With HSE06 + Boltzmann transport with a constant mean free path, we obtain for GeSbZr (P4/nmm) (crystal structure from r2SCAN) (remark: the same calculation in r2SCAN missed its lab check; a component's sign depends on the scattering that is assumed; so anisotropic that a polycrystal's value can lie far from the mean) an ordinary weak-field Hall coefficient at 295 K (negative if electron-like) (field along a) of 3.70 ×10⁻¹⁰ m³/C, an ordinary weak-field Hall coefficient at 295 K (negative if electron-like) (field along c) of 3.93 ×10⁻¹⁰ m³/C and an ordinary weak-field Hall coefficient at 295 K (negative if electron-like) (averaged over directions) of 3.78 ×10⁻¹⁰ m³/C.
With HSE06 + Boltzmann transport with a constant relaxation time, we obtain for AuCu3-type Ga3Lu (crystal structure from r2SCAN) (remark: the same calculation in r2SCAN missed its lab check on Hall coefficients for a constant mean free path) an ordinary weak-field Hall coefficient at 295 K (negative if electron-like) of -2.50 ×10⁻¹⁰ m³/C.
Calculations on NbO (niobium monoxide) (Pm-3m) (crystal structure from r2SCAN) with LAK + Boltzmann transport with a constant relaxation time (remark: the same calculation in r2SCAN missed its lab check on Hall coefficients for a constant mean free path; the mean Hall coefficient's sign depends on the scattering that is assumed) yield an ordinary weak-field Hall coefficient at 295 K (negative if electron-like) of 0.296 ×10⁻¹⁰ m³/C.
Calculations on CaNi2Zn3 (P6/mmm) (crystal structure from r2SCAN) with HSE06 + Boltzmann transport with a constant mean free path (remark: the same calculation in r2SCAN missed its lab check; may not be converged; so anisotropic that a polycrystal's value can lie far from the mean) yield an ordinary weak-field Hall coefficient at 295 K (negative if electron-like) (field along a) of 0.841 ×10⁻¹⁰ m³/C, an ordinary weak-field Hall coefficient at 295 K (negative if electron-like) (field along c) of 0.267 ×10⁻¹⁰ m³/C and an ordinary weak-field Hall coefficient at 295 K (negative if electron-like) (averaged over directions) of 0.650 ×10⁻¹⁰ m³/C.
With LAK + Boltzmann transport with a constant mean free path, we obtain for LaI (lanthanum monoiodide) (P6_3/mmc) (crystal structure from r2SCAN) (remark: the same calculation in r2SCAN missed its lab check; the structure isn't fully relaxed; without dispersion, so weakly bound layers or chains may lie too far apart; so anisotropic that a polycrystal's value can lie far from the mean) an ordinary weak-field Hall coefficient at 295 K (negative if electron-like) (field along a) of -7.14 ×10⁻¹⁰ m³/C, an ordinary weak-field Hall coefficient at 295 K (negative if electron-like) (field along c) of -8.18 ×10⁻¹⁰ m³/C and an ordinary weak-field Hall coefficient at 295 K (negative if electron-like) (averaged over directions) of -7.49 ×10⁻¹⁰ m³/C.
With r2SCAN + Boltzmann transport with a constant relaxation time, we obtain for LuPtAl (Pnma) (r2SCAN structure, axes b < a < c) (remark: this method missed its lab check on Hall coefficients for a constant mean free path; the mean Hall coefficient's sign depends on the scattering that is assumed) an ordinary weak-field Hall coefficient at 295 K (negative if electron-like) (field along a) of 3.75 ×10⁻¹⁰ m³/C, an ordinary weak-field Hall coefficient at 295 K (negative if electron-like) (field along b) of 3.52 ×10⁻¹⁰ m³/C, an ordinary weak-field Hall coefficient at 295 K (negative if electron-like) (field along c) of 3.72 ×10⁻¹⁰ m³/C and an ordinary weak-field Hall coefficient at 295 K (negative if electron-like) (averaged over directions) of 3.66 ×10⁻¹⁰ m³/C.
With HSE06 + Boltzmann transport with a constant relaxation time, we obtain for LaAu2Si2 (I4/mmm) (r2SCAN structure) (remark: the same calculation in r2SCAN missed its lab check on Hall coefficients for a constant mean free path) an ordinary weak-field Hall coefficient at 295 K (negative if electron-like) (field along a) of 2.91 ×10⁻¹⁰ m³/C, an ordinary weak-field Hall coefficient at 295 K (negative if electron-like) (field along c) of 0.795 ×10⁻¹⁰ m³/C and an ordinary weak-field Hall coefficient at 295 K (negative if electron-like) (averaged over directions) of 2.21 ×10⁻¹⁰ m³/C.
Calculations on Ni3Sn4 (C2/m) (r2SCAN-relaxed structure, b < c < a) with LAK + Boltzmann transport with a constant mean free path (remark: the same calculation in r2SCAN missed its lab check; so anisotropic that a polycrystal's value can lie far from the mean) yield an ordinary weak-field Hall coefficient at 295 K (negative if electron-like) (averaged over directions) of 3.55 ×10⁻¹⁰ m³/C.
Calculations on Al2CuIr (Cmme) (at the r2SCAN equilibrium geometry, lattice constants ordered a < c < b) with r2SCAN + Boltzmann transport with a constant mean free path (remark: this method missed its lab check; a component's sign depends on the scattering that is assumed; the bands' parts of the mean Hall coefficient nearly cancel, so unequal scattering could change even its sign; so anisotropic that a polycrystal's value can lie far from the mean) yield an ordinary weak-field Hall coefficient at 295 K (negative if electron-like) (field along a) of 14.8 ×10⁻¹⁰ m³/C, an ordinary weak-field Hall coefficient at 295 K (negative if electron-like) (field along b) of 16.6 ×10⁻¹⁰ m³/C, an ordinary weak-field Hall coefficient at 295 K (negative if electron-like) (field along c) of -21.5 ×10⁻¹⁰ m³/C and an ordinary weak-field Hall coefficient at 295 K (negative if electron-like) (averaged over directions) of 3.29 ×10⁻¹⁰ m³/C.
Calculations on B4Mg2Ru5 (Pbam) (r²SCAN geometry, c < a < b setting) with LAK + Boltzmann transport with a constant mean free path (remark: the same calculation in r2SCAN missed its lab check; a component's sign depends on the scattering that is assumed; so anisotropic that a polycrystal's value can lie far from the mean) yield an ordinary weak-field Hall coefficient at 295 K (negative if electron-like) (field along a) of 4.41 ×10⁻¹⁰ m³/C, an ordinary weak-field Hall coefficient at 295 K (negative if electron-like) (field along b) of 5.01 ×10⁻¹⁰ m³/C, an ordinary weak-field Hall coefficient at 295 K (negative if electron-like) (field along c) of -2.78 ×10⁻¹⁰ m³/C and an ordinary weak-field Hall coefficient at 295 K (negative if electron-like) (averaged over directions) of 2.22 ×10⁻¹⁰ m³/C.
Calculations on Ca5CdCu2 (I4/mcm) (crystal structure from r2SCAN) with HSE06 + Boltzmann transport with a constant mean free path (remark: the same calculation in r2SCAN missed its lab check; a component's sign depends on the scattering that is assumed) yield an ordinary weak-field Hall coefficient at 295 K (negative if electron-like) (field along a) of -0.710 ×10⁻¹⁰ m³/C, an ordinary weak-field Hall coefficient at 295 K (negative if electron-like) (field along c) of 0.300 ×10⁻¹⁰ m³/C and an ordinary weak-field Hall coefficient at 295 K (negative if electron-like) (averaged over directions) of -0.373 ×10⁻¹⁰ m³/C.
Calculations on Ni2Si2Y (I4/mmm) (crystal structure from r2SCAN) with LAK + Boltzmann transport with a constant relaxation time (remark: the same calculation in r2SCAN missed its lab check on Hall coefficients for a constant mean free path; the mean Hall coefficient's sign depends on the scattering that is assumed) yield an ordinary weak-field Hall coefficient at 295 K (negative if electron-like) (field along a) of 1.40 ×10⁻¹⁰ m³/C, an ordinary weak-field Hall coefficient at 295 K (negative if electron-like) (field along c) of -1.58 ×10⁻¹⁰ m³/C and an ordinary weak-field Hall coefficient at 295 K (negative if electron-like) (averaged over directions) of 0.404 ×10⁻¹⁰ m³/C.
With LAK + Boltzmann transport with a constant mean free path, we obtain for β-yttrium trialuminide (R-3m) (crystal structure from r2SCAN) (remark: the same calculation in r2SCAN missed its lab check; the mean Hall coefficient's sign depends on the scattering that is assumed) an ordinary weak-field Hall coefficient at 295 K (negative if electron-like) (field along a) of 2.90 ×10⁻¹⁰ m³/C, an ordinary weak-field Hall coefficient at 295 K (negative if electron-like) (field along c) of -5.70 ×10⁻¹⁰ m³/C and an ordinary weak-field Hall coefficient at 295 K (negative if electron-like) (averaged over directions) of 0.032 ×10⁻¹⁰ m³/C.
With LAK + Boltzmann transport with a constant relaxation time, we obtain for Ge3Nb5 (P6_3/mcm) (crystal structure from r2SCAN) (remark: the same calculation in r2SCAN missed its lab check on Hall coefficients for a constant mean free path; the mean Hall coefficient's sign depends on the scattering that is assumed) an ordinary weak-field Hall coefficient at 295 K (negative if electron-like) (field along a) of -1.66 ×10⁻¹⁰ m³/C, an ordinary weak-field Hall coefficient at 295 K (negative if electron-like) (field along c) of -12.4 ×10⁻¹⁰ m³/C and an ordinary weak-field Hall coefficient at 295 K (negative if electron-like) (averaged over directions) of -5.23 ×10⁻¹⁰ m³/C.
Calculations on La2Rh3Si5 (Ibam) (r²SCAN geometry, c < a < b setting) with HSE06 + Boltzmann transport with a constant relaxation time (remark: the same calculation in r2SCAN missed its lab check on Hall coefficients for a constant mean free path) yield an ordinary weak-field Hall coefficient at 295 K (negative if electron-like) (field along a) of -1.92 ×10⁻¹⁰ m³/C, an ordinary weak-field Hall coefficient at 295 K (negative if electron-like) (field along b) of -4.85 ×10⁻¹⁰ m³/C, an ordinary weak-field Hall coefficient at 295 K (negative if electron-like) (field along c) of -0.956 ×10⁻¹⁰ m³/C and an ordinary weak-field Hall coefficient at 295 K (negative if electron-like) (averaged over directions) of -2.58 ×10⁻¹⁰ m³/C.
Calculations on D019 WIr3 (P63/mmc) (r2SCAN structure) with HSE06 + Boltzmann transport with a constant mean free path (remark: the same calculation in r2SCAN missed its lab check; a component's sign depends on the scattering that is assumed) yield an ordinary weak-field Hall coefficient at 295 K (negative if electron-like) (field along a) of -1.00 ×10⁻¹⁰ m³/C, an ordinary weak-field Hall coefficient at 295 K (negative if electron-like) (field along c) of 2.89 ×10⁻¹⁰ m³/C and an ordinary weak-field Hall coefficient at 295 K (negative if electron-like) (averaged over directions) of 0.297 ×10⁻¹⁰ m³/C.
Calculations on LuB12 (Fm-3m) (r2SCAN structure) with r2SCAN + SOC + Boltzmann transport with a constant mean free path (remark: the same calculation in r2SCAN missed its lab check) yield an ordinary weak-field Hall coefficient at 295 K (negative if electron-like) of -4.66 ×10⁻¹⁰ m³/C.
Calculations on LuPtSn (P-62m) (crystal structure from r2SCAN) with LAK + Boltzmann transport with a constant relaxation time (remark: the same calculation in r2SCAN missed its lab check on Hall coefficients for a constant mean free path; so anisotropic that a polycrystal's value can lie far from the mean) yield an ordinary weak-field Hall coefficient at 295 K (negative if electron-like) (field along a) of 4.21 ×10⁻¹⁰ m³/C, an ordinary weak-field Hall coefficient at 295 K (negative if electron-like) (field along c) of 38.4 ×10⁻¹⁰ m³/C and an ordinary weak-field Hall coefficient at 295 K (negative if electron-like) (averaged over directions) of 15.6 ×10⁻¹⁰ m³/C.
Calculations on SrAlGe (P-6m2) (r2SCAN structure) with r2SCAN + Boltzmann transport with a constant mean free path (remark: this method missed its lab check; the lattice has imaginary phonons at 295 K in one or more functionals; the mean Hall coefficient's sign depends on the scattering that is assumed) yield an ordinary weak-field Hall coefficient at 295 K (negative if electron-like) (field along a) of -0.345 ×10⁻¹⁰ m³/C, an ordinary weak-field Hall coefficient at 295 K (negative if electron-like) (field along c) of -2.71 ×10⁻¹⁰ m³/C and an ordinary weak-field Hall coefficient at 295 K (negative if electron-like) (averaged over directions) of -1.13 ×10⁻¹⁰ m³/C.
Calculations on ScZn2 (P6_3/mmc) (crystal structure from r2SCAN) with PBEsol + Boltzmann transport with a constant mean free path (remark: the same calculation in r2SCAN missed its lab check) yield an ordinary weak-field Hall coefficient at 295 K (negative if electron-like) (field along a) of -0.989 ×10⁻¹⁰ m³/C, an ordinary weak-field Hall coefficient at 295 K (negative if electron-like) (field along c) of -1.06 ×10⁻¹⁰ m³/C and an ordinary weak-field Hall coefficient at 295 K (negative if electron-like) (averaged over directions) of -1.01 ×10⁻¹⁰ m³/C.
With r2SCAN + Boltzmann transport with a constant mean free path, we obtain for Ni3Si (trinickel silicide) (Pm-3m) (crystal structure from r2SCAN) (remark: this method missed its lab check; the mean Hall coefficient's sign depends on the scattering that is assumed; the bands' parts of the mean Hall coefficient nearly cancel, so unequal scattering could change even its sign) an ordinary weak-field Hall coefficient at 295 K (negative if electron-like) of 1.05 ×10⁻¹⁰ m³/C.
Calculations on As2Sc3 (Pnma) (r2SCAN-optimized geometry with lattice parameters b < a < c) with LAK + Boltzmann transport with a constant relaxation time (remark: the same calculation in r2SCAN missed its lab check on Hall coefficients for a constant mean free path; the mean Hall coefficient's sign depends on the scattering that is assumed; so anisotropic that a polycrystal's value can lie far from the mean) yield an ordinary weak-field Hall coefficient at 295 K (negative if electron-like) (field along a) of -1.37 ×10⁻¹⁰ m³/C, an ordinary weak-field Hall coefficient at 295 K (negative if electron-like) (field along b) of 16.7 ×10⁻¹⁰ m³/C, an ordinary weak-field Hall coefficient at 295 K (negative if electron-like) (field along c) of -0.625 ×10⁻¹⁰ m³/C and an ordinary weak-field Hall coefficient at 295 K (negative if electron-like) (averaged over directions) of 4.90 ×10⁻¹⁰ m³/C.
Calculations on HSi3Y5 (P6_3/mcm) (crystal structure from r2SCAN) with r2SCAN + Boltzmann transport with a constant relaxation time (remark: this method missed its lab check on Hall coefficients for a constant mean free path; a lower, magnetic state may exist; the mean Hall coefficient's sign depends on the scattering that is assumed; so anisotropic that a polycrystal's value can lie far from the mean) yield an ordinary weak-field Hall coefficient at 295 K (negative if electron-like) (field along a) of -13.4 ×10⁻¹⁰ m³/C, an ordinary weak-field Hall coefficient at 295 K (negative if electron-like) (field along c) of 24.5 ×10⁻¹⁰ m³/C and an ordinary weak-field Hall coefficient at 295 K (negative if electron-like) (averaged over directions) of -0.794 ×10⁻¹⁰ m³/C.
With LAK + Boltzmann transport with a constant mean free path, we obtain for beta-BiPd (r2SCAN-optimized geometry with lattice parameters b < a < c) (remark: the same calculation in r2SCAN missed its lab check) an ordinary weak-field Hall coefficient at 295 K (negative if electron-like) (field along a) of 0.236 ×10⁻¹⁰ m³/C, an ordinary weak-field Hall coefficient at 295 K (negative if electron-like) (field along b) of 2.29 ×10⁻¹⁰ m³/C, an ordinary weak-field Hall coefficient at 295 K (negative if electron-like) (field along c) of 0.961 ×10⁻¹⁰ m³/C and an ordinary weak-field Hall coefficient at 295 K (negative if electron-like) (averaged over directions) of 1.16 ×10⁻¹⁰ m³/C.
Calculations on GaLi2Pd (F-43m) (crystal structure from r2SCAN) with r2SCAN + SOC + Boltzmann transport with a constant relaxation time (remark: the same calculation in r2SCAN missed its lab check on Hall coefficients for a constant mean free path; the mean Hall coefficient's sign depends on the scattering that is assumed) yield an ordinary weak-field Hall coefficient at 295 K (negative if electron-like) of 0.546 ×10⁻¹⁰ m³/C.
With r2SCAN + SOC + Boltzmann transport with a constant relaxation time, we obtain for C14 Laves phase CaCd2 (crystal structure from r2SCAN) (remark: the same calculation in r2SCAN missed its lab check on Hall coefficients for a constant mean free path) an ordinary weak-field Hall coefficient at 295 K (negative if electron-like) (field along a) of 8.18 ×10⁻¹⁰ m³/C, an ordinary weak-field Hall coefficient at 295 K (negative if electron-like) (field along c) of 2.85 ×10⁻¹⁰ m³/C and an ordinary weak-field Hall coefficient at 295 K (negative if electron-like) (averaged over directions) of 6.40 ×10⁻¹⁰ m³/C.
With r2SCAN + Boltzmann transport with a constant relaxation time, we obtain for barium-I (crystal structure from r2SCAN) (remark: this method missed its lab check on Hall coefficients for a constant mean free path; the structure isn't fully relaxed) an ordinary weak-field Hall coefficient at 295 K (negative if electron-like) of 7.72 ×10⁻¹⁰ m³/C.
With LAK + Boltzmann transport with a constant relaxation time, we obtain for Sn3ZnZr5 (P6_3/mcm) (crystal structure from r2SCAN) (remark: the same calculation in r2SCAN missed its lab check on Hall coefficients for a constant mean free path; so anisotropic that a polycrystal's value can lie far from the mean) an ordinary weak-field Hall coefficient at 295 K (negative if electron-like) (field along a) of -2.59 ×10⁻¹⁰ m³/C, an ordinary weak-field Hall coefficient at 295 K (negative if electron-like) (field along c) of 11.7 ×10⁻¹⁰ m³/C and an ordinary weak-field Hall coefficient at 295 K (negative if electron-like) (averaged over directions) of 2.17 ×10⁻¹⁰ m³/C.
Calculations on hexagonal barium zirconium selenide (P6_3/mmc) (crystal structure from r2SCAN) with PBEsol + Boltzmann transport with a constant relaxation time (remark: the same calculation in r2SCAN missed its lab check on Hall coefficients for a constant mean free path; without dispersion, so weakly bound layers or chains may lie too far apart; its Fermi surface is small, so slight doping could change this greatly; it has a gap, or nearly one, in some functional, so may be no metal; the mean Hall coefficient's sign depends on the scattering that is assumed; may not be converged) yield an ordinary weak-field Hall coefficient at 295 K (negative if electron-like) (field along a) of -111 ×10⁻¹⁰ m³/C, an ordinary weak-field Hall coefficient at 295 K (negative if electron-like) (field along c) of 50.0 ×10⁻¹⁰ m³/C and an ordinary weak-field Hall coefficient at 295 K (negative if electron-like) (averaged over directions) of -57.6 ×10⁻¹⁰ m³/C.
With r2SCAN + Boltzmann transport with a constant mean free path, we obtain for LaNiSi2 (Cmcm) (r²SCAN geometry, c < a < b setting) (remark: this method missed its lab check; so anisotropic that a polycrystal's value can lie far from the mean) an ordinary weak-field Hall coefficient at 295 K (negative if electron-like) (field along a) of 3.69 ×10⁻¹⁰ m³/C, an ordinary weak-field Hall coefficient at 295 K (negative if electron-like) (field along b) of 0.330 ×10⁻¹⁰ m³/C, an ordinary weak-field Hall coefficient at 295 K (negative if electron-like) (field along c) of 1.94 ×10⁻¹⁰ m³/C and an ordinary weak-field Hall coefficient at 295 K (negative if electron-like) (averaged over directions) of 1.99 ×10⁻¹⁰ m³/C.
With PBEsol + Boltzmann transport with a constant mean free path, we obtain for LaAlGe (I41md) (r2SCAN structure) (remark: the same calculation in r2SCAN missed its lab check) an ordinary weak-field Hall coefficient at 295 K (negative if electron-like) (field along a) of -8.90 ×10⁻¹⁰ m³/C, an ordinary weak-field Hall coefficient at 295 K (negative if electron-like) (field along c) of -1.09 ×10⁻¹⁰ m³/C and an ordinary weak-field Hall coefficient at 295 K (negative if electron-like) (averaged over directions) of -6.30 ×10⁻¹⁰ m³/C.
Calculations on C14 Laves phase CsNa2 (P63/mmc) (r2SCAN structure) with LAK + Boltzmann transport with a constant relaxation time (remark: the same calculation in r2SCAN missed its lab check on Hall coefficients for a constant mean free path) yield an ordinary weak-field Hall coefficient at 295 K (negative if electron-like) (field along a) of -7.70 ×10⁻¹⁰ m³/C, an ordinary weak-field Hall coefficient at 295 K (negative if electron-like) (field along c) of 1.85 ×10⁻¹⁰ m³/C and an ordinary weak-field Hall coefficient at 295 K (negative if electron-like) (averaged over directions) of -4.52 ×10⁻¹⁰ m³/C.